DFT results

Ga6As4PSb in P1 was studied in GFN1-xTB (tight binding), where its energy of mixing from Ga6P5Sb and Ga6As5Sb in the Cm structure equals -2.410 meV/atom.